DFT results

am-InGaZnO4, Zn atom (neighbours O at 1.94, 1.96 and 2.07 Å; H at 1.62 Å; nearest metal Ga at 2.85 Å; 1.62 Å from the defect) at interstitial H (charge -1; as H on metal; nearest metals Zn at 1.6 Å, Ga at 1.8 Å, Ga at 2.7 Å, In at 3.1 Å and Ga at 3.3 Å) by HSE06 ΔSCF on r2SCAN geometries (remark: not checked against measurements; a learned potential made the glass; usually not the lowest form at this charge; without the cell's charged background, about 0.2 eV higher per unit of positive charge) → Zn 2p binding energy relative to the average for zinc in the defect-free film 0.19 eV